First-principles data

alpha-alumina, Si dopant on an Al site paired with a Zr dopant on an Al site, charge -1, spin 1/2, about C1 symmetry, nucleus: Al with 6 O at 1.71 to 2.15 Å, 3.38 Å from the atom with the most spin; DD-PBE0 on HSE06 geometries (remark: this charge is never the stable one; the isotropic part lacks core polarization); ²⁷Al isotropic hyperfine coupling constant 15.1 MHz; axial part b of the aluminum-27 hyperfine interaction (A∥ = A$_{iso}$ + 2b) 1.02 MHz